DFT results

Hf$_2$Te$_2$P, 2D sheet / DFT (r2SCAN) / ΔE$_f$: -1.2 eV per atom